Calculated properties

## Zr3Ti5N8 (R-3m), bismuth dopant on a zirconium site (Bi_Zr) (site 1 of 2), 11.1% Bi doping
r2SCAN results
lattice constant a: 3.098 Å
lattice constant c: 61.32 Å
average of the 6 shortest interatomic distances from the doping site: 2.400 Å
relative change in volume per atom: 1.531 %

## beta-selenium(IV) oxide
r2SCAN+D3(BJ) results
lattice constant a: 5.088 Å
b: 4.497 Å
lattice constant c: 7.425 Å

## HfSnSe2Te2 (P3m1), iodine dopant on a tellurium site (I_Te) (next to 3 Sn), site fraction 1/8
r2SCAN+D3(BJ) results
lattice constant a: 3.921 Å
lattice constant c: 13.15 Å
average of the 3 shortest interatomic distances from the doping site: 3.103 Å
relative change in volume per atom: 1.358 %

## Pd8Te (I4/mmm)
r2SCAN results
lattice constant a: 8.318 Å
lattice constant c: 4.052 Å
calculated density: 11.60 g/cm^3
mean distance to the closest neighbouring atom: 2.760 Å
shortest interatomic contact: 2.757 Å